Simulation summary

When BTO (BaTiO3) (space group Amm2) is calculated with PBEsol (remark: doubtful), the mh* (harmonic average over directions) is 1.155 m_e.
We ran PBEsol on Y3Sc2InN6 (space group Cm) ((010) plane strained biaxially by -2.25%) and found that its mh* (harmonic average over directions) is 0.541 m_e, its strain energy per atom is 16.78 meV per atom and its mean in-plane normal stress in the tension-positive convention is -9.313 GPa.
We ran PBEsol on K4BeP2 (space group R-3m) (remark: doubtful) and found that its mh* (harmonic average over directions) is 2.499 m_e.
When Pb2HfTiO6 (space group P4/mmm) is calculated with PBEsol, the mh* (harmonic average over directions) is 0.426 m_e.
When YScAlN3 (space group C2/m) is calculated with MS2, the mh* (harmonic average over directions) is 0.416 m_e.
When Ge3Si3N8 (space group Pm) is calculated with PBE, the mh* (harmonic average over directions) is 1.205 m_e.
We ran GLLB-SC on a sheet of PbHgSe2 (-1.5% biaxial strain in its plane) and found that its mh* (harmonic average over directions) is 0.147 m_e.
When theta-aluminum oxide is calculated with SCAN, the mh* (harmonic average over directions) is 3.889 m_e.
We ran PBEsol on aluminum selenide (Al2Se3) (space group Cc) and found that its mh* (harmonic average over directions) is 1.040 m_e.
We ran PBEsol on BaTaSbO6 (space group F-43m) (remark: doubtful) and found that its mh* (harmonic average over directions) is 1.436 m_e.
We ran PBEsol on pyrite platinum diphosphide ((001) plane strained biaxially by -1.5%) and found that its mh* (harmonic average over directions) is 0.230 m_e, its strain energy per atom is 10.85 meV per atom and its mean in-plane normal stress in the tension-positive convention is -7.688 GPa.
When AsI3 (space group R-3) (+1.6% uniaxial strain along [1-100], other dimensions held) is calculated with rev-vdW-DF2 (remark: doubtful), the mh* (harmonic average over directions) is 0.872 m_e.